Calculated properties

| Compound | Space group | Functional | Calculated minimum direct energy gap [eV] | ρ<sub>calc</sub> [g/cm³] |
|---|---|---|---|---|
| Sc2IrO5 | C2/c | hybrid DFT (HSE06) | 1.67 | 6.45 |